First-principles data

Calculations on AlN (space group F-43m) (in shear on (111) along [11-2], other stresses relaxed) with r2SCAN meta-GGA yield a deformation energy (21% strain in shear) of 92.2 meV atom⁻¹, a deformation energy (24.5% strain in shear) of 118.4 meV atom⁻¹, a deformation energy (28% strain in shear) of 146.2 meV atom⁻¹, a deformation energy (31.5% strain in shear) of 175.5 meV atom⁻¹, a deformation energy (35% strain in shear) of 205.8 meV atom⁻¹ and a deformation energy (38.5% strain in shear) of 235.7 meV atom⁻¹.
With r²SCAN+rVV10, we obtain for SiH2(NHtBu)2 adsorbed on chlorinated rutile TiO2(110), with 2.6 terminal Cl and 2.6 bridging Cl per nm² (molecular adsorption, coverage 0.44 nm⁻²) (remark: at best metastable, as a reacted form is lower in r2SCAN+rVV10; a bond of the surface opens) an E_def(surface) of 0.19 eV, an adsorbate preparation energy of 0.14 eV, an interaction energy of the deformed adsorbate and surface of -1.69 eV and a nonlocal vdW term of the adsorption energy of -0.73 eV.
Calculations on a Ga atom (bonded to 5 O at 1.83 to 2.11 Å) in non-crystalline In–Ga–Zn oxide with [In]:[Ga]:[Zn] = 2:3:1 (pristine structure from quench run 7) with HSE06 on r²SCAN geometries (remark: such values missed their lab check; a learned potential made the glass) yield a C_Q (e²qQ/h) of ⁷¹Ga of 13.9 MHz.
With HSE06 hybrid DFT, we obtain for molybdenum substituting for antimony (MoSb) in stibnite Sb2S3 (space group Pnma) (4c site, 5-fold coordinated by sulfur, average site–S distance 2.70 Å) (remark: less sure for a partly filled d or f shell; a charge may not be stable) a (2+/3+) thermodynamic transition level above the valence band edge of 0.32 eV, a (2+/3+) thermodynamic transition level below the conduction band edge of 1.51 eV, a (+/2+) thermodynamic transition level above the valence band edge of 0.53 eV, a (+/2+) thermodynamic transition level below the conduction band edge of 1.30 eV, a (0/+) thermodynamic transition level above the valence band edge of 0.64 eV and a (0/+) thermodynamic transition level below the conduction band edge of 1.19 eV.
Calculations on the reaction NiCp(NO)(g) + 3/2 chd(g) → Ni(s) + 3/2 C6H6(g) + CpH(g) + 1/2 N2(g) + H2O(g) (chd: 1,3-cyclohexadiene) with r²SCAN+rVV10//rev-vdW-DF2 (remark: this method missed its lab check, putting depositions too far uphill) yield an electronic contribution to the reaction energy of -2.83 eV, a ΔG_rxn (200 °C, each gas at 1 bar) of -3.90 eV, a ΔG_rxn (300 °C, each gas at 1 bar) of -4.10 eV and a ΔG_rxn (400 °C, each gas at 1 bar) of -4.31 eV.
Calculations on the nitrogen–magnesium complex (NO–MgZr) in baddeleyite (ZrO2) (charge +2, spin 1/2, on the O site with 3 Zr at a mean 2.09 Å, about C1 symmetry, nucleus: Zr with 7 O at 2.09 to 2.28 Å, 3.31 Å from the atom with the most spin) with HSE06 hybrid DFT yield a CQ(⁹¹Zr) of -45.1 MHz, a ηQ of 0.47, a net spin within the atom's Voronoi cell of 0.011 electrons, an atomic s spin population ρs (PAW sphere) of 0.002 electrons, a p-projected spin magnetization within the atom's PAW sphere of 0.001 electrons and an integrated d spin density inside the atomic PAW sphere of 0.006 electrons.
With transition-state theory on HSE06-D3(BJ)//r²SCAN+rVV10, we obtain for the reaction S-H* + WF6 → S-WF5* + HF (first ligand exchange) on zinc-blende ZnS(110) with 2/3 ML molecular H2S and 1/3 ML dissociated H2S (SH + H), ML counted per top Zn (1.22 nm² simulation cell) (remark: r2SCAN+rVV10 missed its lab check on barriers; the reference surface relaxed to a lower form) a log10 of the reaction rate per free site in s⁻¹ from the gas at 1 Torr and 100 °C of -8.0, a log10 of the reaction rate per free site in s⁻¹ from the gas at 1 Torr and 200 °C of -6.2, a log10 of the reaction rate per free site in s⁻¹ from the gas at 1 Torr and 300 °C of -5.0, a log10 of the reaction rate per free site in s⁻¹ from the gas at 1 Torr and 400 °C of -4.1, a base-10 logarithm of the rate constant (s⁻¹) at 100 °C, with the adsorbed state as the initial state of 0.5 and a base-10 logarithm of the rate constant (s⁻¹) at 200 °C, with the adsorbed state as the initial state of 3.1.
Calculations on a C atom (bonded to 3 H and Al) of intact adsorbed AlMeCl2 on bare Cu(111) slab (adsorbed at an areal density of 1.14/nm²) with r²SCAN on r²SCAN+rVV10 geometries yield a ground-state partial charge on C from Bader analysis of -0.73 e, a QTAIM charge of C in the presence of the core hole, including the hole's charge of -1.38 e and a number of electrons gained by the adsorbate on core-hole formation from Bader analysis, which overestimates the charge transfer of 0.51.
With r2SCAN meta-GGA, we obtain for an In atom (bonded to 6 O at 2.05 to 2.40 Å) in non-crystalline In–Ga–Zn oxide with [In]:[Ga]:[Zn] = 10:1:1 (pristine structure from quench run 7) (remark: such values missed their lab check, which had only other elements; a learned potential made the glass) a ¹¹⁵In NMR quadrupolar coupling parameter C_Q of -375 MHz and an asymmetry parameter η of the electric field gradient tensor of 0.59.
With DD-r²SCAN + one-dimensional multiphonon theory with HSE06 coupling, we obtain for Au on In's site in bixbyite In2O3 (space group Ia-3) (on the In site with 6 O neighbours at a mean 2.18 Å, net spin 1 μB at charge +1 and 0 μB at charge 0, in a metastable form at charge 0) (remark: one charge is never the lowest (negative U); other routes probably dominate; such values missed their lab check badly, and real capture can be far faster) a direct nonradiative multiphonon electron capture cross section at T = 300 K, initial charge state +1 of 2.8e-15 cm².
With ωB97M-V//ωB97X-D3(BJ), we obtain for gaseous MnCp(C2Me2)(CO) (name: (2-butyne)(carbonyl)(cyclopentadienyl)manganese) (remark: the singlet is spin-contaminated, so the true gap may differ much; a ground state's spin is unsure) an electronic energy of the singlet state with respect to the triplet state of 0.10 eV.
With r2SCAN meta-GGA, we obtain for interstitial H near the interface of SiO2 on relaxed Si0.25Ge0.75(001) (within amorphous SiO2, 1.2 Å off interface 2, attached to 1 Ge in charge state q = +1, to 1 Si in charge state q = -1) (remark: one site in one model; a metastable level in HSE06; its rebonding leaves an atom further out short of a bond; the same calculation in HSE06 missed its lab check) a +1/0 CTL relative to the Si0.25Ge0.75 VBM of 0.00 eV.
Calculations on the ligand redistribution TaH3(CH3O)2(g) + SiH4(g) → TaH4(CH3O)(g) + SiH3OCH3(g) with PW6B95-D3(BJ)//ωB97X-D3(BJ) (remark: not checked against measurements) yield an enthalpy change of the reaction at 298 K of 128.2 kJ mol⁻¹.
With r2SCAN meta-GGA, we obtain for an O atom (bonded to 2 Ga and 1 Zn; 2.62 Å from the defect) at an O vacancy holding one H (charge +1; as H on metal; the missing O was bonded to 2 Ga and 1 Zn; nearest metals Ga at 1.6 Å, Zn at 2.4 Å, Ga at 2.4 Å, Ga at 3.1 Å and Ga at 3.1 Å) in a-GaZnO (Ga:Zn = 2:1) (remark: such values missed their lab check; a learned potential made the glass) a ¹⁷O QCC (C_Q) of 5.63 MHz and an asymmetry parameter η of the electric field gradient tensor of 0.62.
Calculations on magnesium substituting for titanium (MgTi) in tetragonal SrTiO3 (space group I4/mcm) (net spin moment: 1 μB for charge -1, 0 μB for charge -2) with HISS (remark: one charge is never the lowest (negative U); depends on the cell's size; may include a distortion of the host itself; from an extrapolated curve; such barriers missed their lab check, and real ones can be far lower) yield a Marcus activation energy for electron capture by the defect in charge state -1 of 0.65 eV, a classical hole capture barrier at charge -2 from the configuration coordinate diagram of 0.09 eV and a ΔEb for h⁺ capture (Marcus), initial charge state -2 of 0.09 eV.
Calculations on the reaction MoCp(CO)2(NO)* → Mo(CO)2(NO)* + (Cp)* on Mo(321) precovered with 10.8 NH per nm² (periodic surface cell of 1.67 square nanometres) with r²SCAN+rVV10//rev-vdW-DF2 (remark: the same calculation in rev-vdW-DF2 missed its lab check on clean surfaces' barriers; the barrier may be far too high, as the path may not begin at the reactant's lowest pose; only an estimate, as no saddle converged; it binds differently on the clean surface; the clean surface's value is doubtful) yield a transition-state destabilization relative to the clean surface, both energies referenced to the gas (positive = less stable) of 5.40 eV.
With HSE06 hybrid DFT, we obtain for the nitrogen–hafnium complex (NO–HfAl) in alpha-Al2O3 (space group R-3c) (charge -1, spin 1/2, about C1 symmetry, nucleus: Al with 6 O at 1.85 to 2.00 Å, 3.46 Å from the atom with the most spin) a ²⁷Al quadrupolar coupling constant of -6.13 MHz, a ηQ of 0.34, a net spin within the atom's Voronoi cell of 0.005 electrons, an atomic s spin population ρs (PAW sphere) of 0.002 electrons, a p-projected spin magnetization within the atom's PAW sphere of 0.002 electrons and an integrated d spin density inside the atomic PAW sphere of 0.001 electrons.
With GGA-PBEsol, we obtain for the band of the O-H stretch of weakly hydrogen-bonded OH bonded to Si (the higher in wavenumber of 2 such; 2 modes per cell) at the reacting site before the step O-SiMe3* + BCl3 → O-BCl2* + SiMe3Cl (earlier: SiMe3(NMe2) binds at O-H and loses NMe2 as HNMe2) on α-cristobalite SiO2(101) with 4.9 single silanols per nm² (1.6 nm² cell) (remark: not checked against measurements; rough, from few k-points) an in-plane IR intensity per cell (x + y) of 890 km/mol.
With CCSD(T)//ωB97X-D3(BJ), we obtain for the ligand redistribution WOCl4(g) + In(CH3)3(g) → WO(CH3)Cl3(g) + In(CH3)2Cl(g) (remark: not checked against measurements) an enthalpy change of the reaction at 298 K of -61.4 kJ mol⁻¹.
Calculations on Cl bound to the Ti vacancy in TiSi2 (space group Cmcm) (Cl uptake from HCl with H2 evolution, at a site bordered by 8 Si, counting the cost of creating the vacancy by moving one Ti to its elemental phase) with r2SCAN meta-GGA (remark: not checked against measurements) yield a solution energy E_sol excluding zero-point energy of 6.97 eV and a dissolution energy including zero-point vibrational energy of 6.95 eV.
Calculations on an O atom (bonded to 2 In, 1 Ga and 1 Zn; 3.42 Å from the defect) at interstitial H (charge -1; as a hydroxyl; nearest metals Zn at 2.4 Å, In at 2.5 Å, Zn at 2.7 Å, In at 2.8 Å and In at 3.0 Å) in amorphous In-Ga-Zn oxide (In:Ga:Zn = 4:1:1) with r2SCAN meta-GGA (remark: such values missed their lab check; a learned potential made the glass; it may ionize in a larger cell; metals trap two of the electrons, and in HSE06 such forms are almost never as stable as charge +1) yield a ¹⁷O QCC (C_Q) of 2.58 MHz and an asymmetry parameter η of the electric field gradient tensor of 0.26.
With r2SCAN meta-GGA, we obtain for an O atom (bonded to 2 In and 2 Zn; 3.57 Å from the defect) at interstitial H (charge +1; as a hydroxyl; nearest metals In at 2.5 Å, In at 2.6 Å, Zn at 2.7 Å, In at 2.8 Å and Zn at 2.9 Å) in a-InZnO (In:Zn = 2:1) (remark: not checked against measurements; a learned potential made the glass; without the cell's charged background, about 0.2 eV higher per unit of positive charge; with the core hole its sign may differ) an initial-state O 1s core-level shift (CLS) from the mean O binding energy in the defect-free film of -0.01 eV and an O 1s BE shift (initial state only, same atom, defective minus pristine) of 0.26 eV.
Calculations on a free-standing (101) slab of polar orthorhombic (Pca21) HfO2 with 8 cation layers (peroxide-type oxygen adsorption on both sides, 1 O per side per 36 Å² cell, polar c-axis) with r²SCAN on r²SCAN+rVV10 geometries (remark: not checked against measurements; it may have no barrier to the lower form; only metastable) yield a vacuum level offset ΔE_vac (positive polar face minus negative polar face) of -2.95 eV.
With rev-vdW-DF2, we obtain for a single Si atom adsorbed on TiN(111) with a complete F overlayer at the bulk-continuation N sites (remark: the same calculation in r2SCAN+rVV10 missed its lab check on barriers; a lower site was missed; the adatom is metastable, as it's lower once it enters or rearranges the surface; it may sink or react before it hops; functionals disagree on its spin; an idealized termination) an adatom migration barrier for hopping in the most favourable direction of 0.198 eV and a hopping diffusion barrier along the second easiest direction of 0.198 eV.
With HSE06 at r²SCAN's lattice, we obtain for the vacancy–aluminum complex (VGa–AlGa) in InGaZnO4 (space group P2/m) (Ga/Zn row ordering, q = -3, point group C1) a mean Al–O distance (defect Al to 2 O neighbours) of 1.773 Å.
With r2SCAN meta-GGA, we obtain for a Zn atom (bonded to 4 O; 3.62 Å from the defect) at an O vacancy holding one H (charge +1; as H on metal; the missing O was bonded to 3 Ga and 1 Zn; nearest metals Ga at 1.7 Å, Ga at 2.1 Å, Ga at 2.3 Å, Zn at 2.8 Å and Ga at 3.5 Å) in amorphous Ga-Zn oxide (Ga:Zn = 5:1) (remark: not checked against measurements; a learned potential made the glass; without the cell's charged background, about 0.2 eV higher per unit of positive charge; with the core hole its sign may differ) an initial-state Zn 1s core-level shift (CLS) from the mean Zn binding energy in the defect-free film of 0.41 eV and a Zn 1s BE shift (initial state only, same atom, defective minus pristine) of 0.32 eV.
With r2SCAN meta-GGA, we obtain for an O atom (bonded to 2 In, 1 Ga and 1 Zn; 2.77 Å from the defect) at an O vacancy with one H 2.1 Å away (charge -1; as H on metal; the missing O was bonded to 2 Ga and 1 Zn; the metals nearest to the vacant site are Ga at 1.6 Å, Zn at 1.9 Å, Ga at 1.9 Å, Ga at 2.7 Å and Zn at 3.4 Å) in amorphous In-Ga-Zn oxide (In:Ga:Zn = 2:1:1) (remark: not checked against measurements; a learned potential made the glass; it may ionize in a larger cell; metals trap two of the electrons, and in HSE06 such forms are almost never as stable as charge +1; without the cell's charged background, about 0.2 eV higher per unit of positive charge; with the core hole its sign may differ) an initial-state O 1s core-level shift (CLS) from the mean O binding energy in the defect-free film of -0.06 eV and an O 1s BE shift (initial state only, same atom, defective minus pristine) of -0.18 eV.
With CCSD(T)//ωB97X-D3(BJ), we obtain for the gas-phase ion-pair formation e⁻ + GaMe(NHtBu) → GaMe⁺ + NHtBu⁻ + e⁻ (remark: not checked against measurements) an Eth (thermochemical, 0 K) of 8.98 eV.
With r²SCAN+rVV10, we obtain for the reaction Ba* + 2 F* + HCl(g) → Ba vacancy + BaFCl(g) + HF(g) at a top Ba atom (originally bonded to 7 F) on BaF2(111) (1.48 nm² cell) (remark: this method missed its lab check on which materials etch) an overall reaction energy per removed atom of 5.70 eV.
Calculations on a Ga atom (neighbours O at 1.91, 1.91, 1.91 and 2.12 Å; H at 1.67 Å; nearest metal In at 3.13 Å; 1.67 Å from the defect) at an O vacancy holding two H (charge 0; as two H on metals; the missing O was bonded to 1 In and 2 Ga; nearest metals Ga at 1.9 Å, Ga at 2.0 Å, In at 2.5 Å, In at 3.1 Å and In at 3.3 Å) in amorphous In-Ga oxide (In:Ga = 2:1) with LAK on r²SCAN geometries (remark: such values missed their lab check; a learned potential made the glass; the sign means little, as η is near 1) yield a C_Q (e²qQ/h) of ⁷¹Ga of -15.4 MHz and an asymmetry parameter η of the electric field gradient tensor of 0.95.
Calculations on Ga-site Fe at an a-type TED in GaN (space group P63mc) (Burgers vector 1/3⟨11-20⟩, line along [0001], glide plane (1-100), core structure: 8 ring, one defect per 10.4 Å of line) with dielectric-dependent r²SCAN hybrid on r²SCAN geometries (remark: the same calculation in r2SCAN missed its lab check in Si) yield a defect–dislocation interaction energy at defect charge q = 0, with attraction counted as positive of 0.38 eV.
Calculations on zinc substituting for yttrium (ZnY) in cubic Y2O3 (space group Ia-3) (charge 0, spin 1/2, on the Y site with 6 O at a mean 2.28 Å, about C1 symmetry, nucleus: Y with 6 O at 2.22 to 2.33 Å, 2.33 Å from the atom with the most spin) with r²SCAN on HSE06 geometries (remark: a lower, rearranged state exists) yield a net spin within the atom's Voronoi cell of -0.008 electrons.